First-principles data

calcium-ferrite-type CaCo2O4
functional: r2SCAN+U
highest polar longitudinal frequency: 704 cm-1

Co2Pt3 [I4/mmm]
functional: DFT-PBEsol
plasma energy (carriers by spin, majority): 5.3 eV
states at Fermi level (carriers by spin, majority): 0.19 per eV per atom
electron phonon coupling lambda (carriers by spin, majority): 0.13
transport electron phonon coupling (carriers by spin, majority): 0.12
plasma energy (carriers by spin, minority): 4.1 eV
states at Fermi level (carriers by spin, minority): 0.70 per eV per atom